Simulation summary

hydroxylated (001) face of monoclinic-phase HfO2 bearing 7.6 bridging OH groups per square nanometer, surface Hf atom (bonded to 6 O, and to Cl of the adsorbate; 1.1 Å below the adsorbate-free surface's top heavy atom) beside intact adsorbed MoO2Cl2, coverage 0.95 × 10¹⁴ cm⁻² / HSE06 ΔSCF on r2SCAN+rVV10 geometries (remark: its lab check passed, but had no case like this; less sure for a transition metal in a compound) / Hf 4f7/2 BE shift from the substrate signal -0.06 eV